Calculated properties

Calculations on the (v_O + Ga_Sn) complex in cassiterite (SnO2) (charge +2, spin 1/2, about Cs symmetry, nucleus: Sn with 6 O at 2.05 to 2.11 Å, 4.7 Å from the atom with the most spin, mean of 2 alike) with HSE06 yield a spin density integrated over the atom's Voronoi cell of 0.000 electrons and a d contribution to the site's PAW-sphere spin magnetisation of 0.001 electrons.
Calculations on the (v_O + Ti_Zr) complex in baddeleyite (ZrO2) (charge -1, spin 1/2, on the O site with 3 Zr at a mean 2.09 Å, about C1 symmetry, nucleus: Zr with 6 O at 2.04 to 2.29 Å, 3.85 Å from the atom with the most spin) with PBEsol on HSE06 geometries yield a spin density integrated over the atom's Voronoi cell of -0.049 electrons.
Calculations on the Pt_Si defect in 4H-SiC (4H polytype, charge 0, spin 1, on the hexagonal site of Si, about Cs symmetry, nucleus: Pt with 4 C at 2.03 to 2.09 Å, part of the defect and with the most spin) with HSE06 (remark: the ground state is unsure) yield a spin density integrated over the atom's Voronoi cell of 0.661 electrons, an integrated s spin density inside the atomic PAW sphere of -0.002 electrons, a net p-electron spin within the atom's projector augmented-wave sphere of 0.056 electrons and a d contribution to the site's PAW-sphere spin magnetisation of 0.424 electrons.
Calculations on the (v_O + W_Hf) complex in HfZrO4 (space group Pc, monoclinic) (polar orthorhombic phase, Hf and Zr in alternate (001) planes, charge +3, spin 1/2, on the O site with 2 Hf and 2 Zr at a mean 2.19 Å, about C1 symmetry, nucleus: Hf with 7 O at 1.98 to 2.83 Å, 3.96 Å from the atom with the most spin) with r²SCAN on HSE06 geometries yield a spin density integrated over the atom's Voronoi cell of 0.004 electrons.
Calculations on the (Ge_Si + Au_Si) complex in Si (charge +1, spin 1, about Cs symmetry, nucleus: Si with 4 Si at 2.35 to 2.36 Å, 5.87 Å from the atom with the most spin) with r²SCAN on HSE06 geometries (remark: the ground state is unsure) yield a spin density integrated over the atom's Voronoi cell of 0.026 electrons.
With PBEsol on HSE06 geometries, we obtain for the Ru_i defect in α-Al2O3 (charge +3, spin 1/2, about C1 symmetry, nucleus: Ru with 6 O at 1.93 to 2.07 Å and 1 Al at 2.26 Å, part of the defect and with the most spin) a spin density integrated over the atom's Voronoi cell of 0.732 electrons.
With r²SCAN on HSE06 geometries, we obtain for Ga on Ti's site next to a vacancy of O in rutile TiO2 (space group P42/mnm) (charge 0, spin 1/2, about C1 symmetry, nucleus: O with 3 Ti at 1.86 to 2.02 Å, 2.02 Å from the atom with the most spin) (remark: the defect's images may have set the spin's place) a spin density integrated over the atom's Voronoi cell of 0.010 electrons.
Calculations on the In_P defect in InP (charge +3, spin 1/2, about Cs symmetry, nucleus: P with 4 In at 2.54 to 2.56 Å, 7.39 Å from the atom with the most spin, mean of 2 alike) with DD-PBE0 on HSE06 geometries (remark: this charge is never the stable one) yield a spin density integrated over the atom's Voronoi cell of 0.017 electrons.
Calculations on the (Ti_Hf + S_O) complex in monoclinic HfO2 (space group P21/c, monoclinic) (charge -1, spin 1/2, on the O site with 3 Hf at a mean 2.08 Å, about C1 symmetry, nucleus: Hf with 7 O at 2.04 to 2.25 Å, 3.24 Å from the atom with the most spin) with DD-PBE0 on HSE06 geometries yield a spin density integrated over the atom's Voronoi cell of 0.003 electrons.
With PBEsol on HSE06 geometries, we obtain for the Zn_Y defect in cubic Y2O3 (charge 0, spin 1/2, on the Y site with 6 O at a mean 2.28 Å, about C1 symmetry, nucleus: Y with 6 O at 2.25 to 2.29 Å, 2.26 Å from the atom with the most spin) (remark: a lower, rearranged state exists) a spin density integrated over the atom's Voronoi cell of -0.010 electrons.
Calculations on the Li_Ga defect in GaP (charge -1, spin 1/2, about C3v symmetry, nucleus: Ga with 4 P at 2.33 to 2.38 Å, 6.01 Å from the atom with the most spin, mean of 3 alike) with PBEsol on HSE06 geometries yield a spin density integrated over the atom's Voronoi cell of 0.009 electrons.
With r²SCAN on HSE06 geometries, we obtain for the (Ti_Al + Sc_Al) complex in AlN (charge 0, spin 1/2, about Cs symmetry, nucleus: Sc with 4 N at 2.03 to 2.09 Å, part of the defect, 3.12 Å from the atom with the most spin) a spin density integrated over the atom's Voronoi cell of 0.051 electrons.
Calculations on the (P_Si + F_O) complex in zircon-type HfSiO4 (charge +1, spin 1/2, about Cs symmetry, nucleus: P with 3 O at 1.54 Å, part of the defect and with the most spin) with PBEsol on HSE06 geometries (remark: this charge is never the stable one) yield a spin density integrated over the atom's Voronoi cell of 0.461 electrons.
Calculations on the (P_N + Ca_Ga) complex in GaN (charge 0, spin 1/2, about C3v symmetry, nucleus: P with 3 Ga at 2.23 Å and 1 Ca at 2.61 Å, part of the defect and with the most spin) with PBEsol on HSE06 geometries yield a spin density integrated over the atom's Voronoi cell of 0.500 electrons.
With HSE06, we obtain for the Ta_Ga defect in GaAs (charge 0, spin 1, about Td symmetry, nucleus: Ga with 4 As at 2.45 Å, 8.03 Å from the atom with the most spin, mean of 12 alike) a spin density integrated over the atom's Voronoi cell of 0.001 electrons.
Calculations on the Ir_Si defect in zinc-blende SiGe (an ordered alloy, charge 0, spin 1/2, about C3v symmetry, nucleus: Si with 4 Ge at 2.40 Å, 7.93 Å from the atom with the most spin, mean of 3 alike) with HSE06 yield a spin density integrated over the atom's Voronoi cell of 0.008 electrons, an integrated s spin density inside the atomic PAW sphere of 0.001 electrons and a net p-electron spin within the atom's projector augmented-wave sphere of 0.003 electrons.
With r²SCAN on HSE06 geometries, we obtain for the (Mg_Si + C_N) complex in β-Si3N4 (charge 0, spin 1/2, on the N site with 3 Si at a mean 1.73 Å, about C1 symmetry, nucleus: Si with 4 N at 1.71 to 1.89 Å, 2.68 Å from the atom with the most spin) a spin density integrated over the atom's Voronoi cell of 0.010 electrons.
Calculations on the (Cu_i + Ga_Si) complex in α-quartz SiO2 (charge -1, spin 1/2, about C1 symmetry, nucleus: O with 1 Si at 1.60 Å, 1 Ga at 1.85 Å and 1 Cu at 1.96 Å, 1.96 Å from the atom with the most spin) with r²SCAN on HSE06 geometries (remark: this charge is never the stable one) yield a spin density integrated over the atom's Voronoi cell of 0.030 electrons.
Calculations on the Ag_In defect in bixbyite In2O3 (charge -1, spin 1/2, on the In site with 6 O at a mean 2.19 Å, about C2 symmetry, nucleus: Ag with 6 O at 2.12 to 2.52 Å, part of the defect and with the most spin) with PBEsol on HSE06 geometries yield a spin density integrated over the atom's Voronoi cell of 0.430 electrons.
With PBEsol on HSE06 geometries, we obtain for the (v_Ge + Sb_Ge) complex in Ge (at the measured lattice, charge -1, spin 1, about C3v symmetry, nucleus: Ge with 4 Ge at 2.45 to 2.50 Å, 2.5 Å from the atom with the most spin, mean of 6 alike) (remark: the ground state is unsure; probably depends on the cell's size) a spin density integrated over the atom's Voronoi cell of 0.046 electrons.
With PBEsol on HSE06 geometries, we obtain for F on O's site next to Hf on Ge's site in alpha-quartz GeO2 (space group P3121) (charge 0, spin 1/2, about C1 symmetry, nucleus: Ge with 3 O at 1.75 to 1.77 Å, with the most spin) (remark: this charge is never the stable one) a spin density integrated over the atom's Voronoi cell of 0.408 electrons.
With r²SCAN on HSE06 geometries, we obtain for the Os_Ti defect in tetragonal SrTiO3 (charge +2, spin 1, about C1 symmetry, nucleus: Ti with 6 O at 1.88 to 2.01 Å, 3.94 Å from the atom with the most spin) (remark: some of the distortion may be the host's own) a spin density integrated over the atom's Voronoi cell of 0.014 electrons.